Simulation summary

| Formula | Space group | Case | Functional | Result |
|---|---|---|---|---|
| SnBr4 | P21/c | +1.5% shear strain between [010] and [001] | r2SCAN+D3(BJ) | mean nearest-neighbour (NN) spacing 2.455 Å; shortest Sn nearest-neighbour distance 2.452 Å; maximum first-shell bond length around tin 2.458 Å |
| Mn5FeGe2 | Amm2 | sheared by +4.5% between the [100] and [010] axes | DFT (PBEsol) | mean nearest-neighbour (NN) spacing 2.463 Å; shortest Mn nearest-neighbour distance 2.446 Å; maximum first-shell bond length around manganese 2.650 Å |
| Na3CuCl4 | P-43m | at the lattice parameters of Na3CuBr4 | DFT (PBE) | mean nearest-neighbour (NN) spacing 2.622 Å; average distance from the Cl site to its first coordination shell 2.472 Å |
| In2GaAl3N6 | Cm | +1.5% (001) biaxial strain, out-of-plane dimension fixed | DFT (PBEsol) | mean nearest-neighbour (NN) spacing 1.957 Å; shortest N nearest-neighbour distance 1.893 Å; maximum first-shell bond length around nitrogen 2.178 Å |
| SnSb2Te4 | - | 2D slab | DFT (PBEsol) | mean nearest-neighbour (NN) spacing 3.032 Å; z_max − z_min of the atomic positions 11.00 Å; unit cell dimension a 4.279 Å; average distance from the Sn site to its 6 nearest neighbors 3.109 Å |
| TaNbCo6 | P4/mmm | +2% uniaxial strain along [100], other dimensions held | DFT (PBEsol) | mean nearest-neighbour (NN) spacing 2.534 Å; shortest Ta nearest-neighbour distance 2.537 Å; maximum first-shell bond length around tantalum 2.562 Å |
| Mo2SSe2Te | P3m1 | +1.5% biaxial strain in the (0001) plane, other dimensions held | rev-vdW-DF2 | mean nearest-neighbour (NN) spacing 2.546 Å; shortest S nearest-neighbour distance 2.452 Å; maximum first-shell bond length around sulfur 2.452 Å |
| VGeSi | Fdd2 | at the lattice parameters of MoGeSi | r2SCAN meta-GGA | mean nearest-neighbour (NN) spacing 2.568 Å; average distance from the V site to its 10 nearest neighbors 2.680 Å |